Calculated properties

crystal	symmetry	case	theory	Nb–neighbour distance averaged over the 6 closest atoms [Å]
NbWC2	Pmc21	4 + 4 superlattice	r2SCAN	2.261